Within DFT-r2SCAN, CrTiTaO6 [P312] is found to have a magnetization M of 0.0 μB/atom.

Within DFT-PBEsol, BaLa<sub>5</sub>In<sub>2</sub> [P4/mmm, No. 123] is found to have a heat of formation of -0.3 eV/atom.